Simulation summary

formula	space group	functional	remark	energy relative to the composition-weighted average of MgPb2SSe2 and CdPb2SSe2 in their Cmc21 forms [meV/atom]
CdMgPb4S2Se4	Cm	hybrid DFT (HSE06)	doubtful: it includes the strain energy of another functional's geometry	0.243